{"formula": "cubic SrTiO3", "sg": "Pm-3m", "case": "Re on Ti's site", "xc": "r2SCAN", "Bader charge on Re for defect charge state q = +3 [e]": 3.12, "Bader charge on Re for defect charge state q = +2 [e]": 2.87, "Bader charge on Re for defect charge state q = +1 [e]": 2.60, "Bader charge on Re for defect charge state q = 0 [e]": 2.36, "Bader charge on Re for defect charge state q = -3 [e]": 1.92}
{"formula": "cristobalite-like GeSe2", "sg": "I-42d, No. 122", "case": "point defect Re_Ge", "xc": "r2SCAN+rVV10", "remark": "this charge state isn't settled", "Bader charge on Re for defect charge state q = +2 [e]": 0.98, "Bader charge on Re for defect charge state q = +1 [e]": 0.92, "Bader charge on Re for defect charge state q = 0 [e]": 0.87, "Bader charge on Re for defect charge state q = -2 [e]": 0.87, "Bader charge on Re for defect charge state q = -3 [e]": 0.81}